First-principles data

- MoFe2Co2 [P-1]: PBEsol (remark: doubtful: the cell and its end members may not have kept one structure) enthalpy of mixing ΔH_mix from the I4/m end members MoFe4 and MoCo4 59.71 meV atom⁻¹